3C-carborundum (No. 216), Si on the C site, 3C polytype, charge +1, spin 1/2, about Cs symmetry, nucleus: C with 4 Si at 1.85 to 1.90 Å, 3.18 Å from the atom with the most spin | PBEsol on HSE06 geometries | isotropic ¹³C hyperfine coupling constant: 5.75 MHz | dipolar ¹³C hyperfine coupling constant T (A∥ = a$_{iso}$ + 2T): 5.68 MHz | net unpaired spin inside the atomic Voronoi polyhedron: 0.052 electrons
diamond (carbon), Se at a substitutional site, charge -1, spin 1/2, about Cs symmetry, nucleus: C with 4 C at 1.51 to 1.55 Å, 3.78 Å from the atom with the most spin, mean of 2 alike | r2SCAN on HSE06 geometries (remark: this charge is never the stable one; probably depends on the cell's size; in a test radical the isotropic part was over 25% off the all-electron value) | isotropic ¹³C hyperfine coupling constant: 24.7 MHz | dipolar ¹³C hyperfine coupling constant T (A∥ = a$_{iso}$ + 2T): 1.03 MHz